Calculated properties

| compound | symmetry | system | theory | Bader charge of As (ground state) [e] | change in the Bader charge of As (from the perfect crystal) [e] |
|---|---|---|---|---|---|
| CuAu-type GaInAs<sub>2</sub> | - | H<sub>i</sub>-Si<sub>Ga</sub>, In and Ga in alternate (001) planes (the real alloy is mostly random), charge 0, atom: As with 1 Ga at 2.47 Å, 2 In at 2.62 Å and 1 Si at 2.95 Å, 2.9 Å from the defect | r²SCAN | -0.65 | 0.04 |
| zinc-blende GaAs | F-43m | interstitial Ga, charge +1, atom: As with 5 Ga at 2.46 to 2.88 Å, 2.9 Å from the defect | r²SCAN | -0.67 | 0.00 |